DFT results

HSE06+D3 run on Ta3VSe10 (Pm, monoclinic) finished: energy relative to the composition-weighted average of V2Se5 and Ta2Se5 in their Pmmn forms = 3.742 meV per atom